Sr₂Pt₂SiGe₅ in Amm2, No. 38
functional: r2SCAN
volume: 20.2 Å³ per atom

Sc3Hf2NbN6 in C2/m, (010) surface, 14.1 Å film
functional: HSE06
calculated band gap: 0.00 eV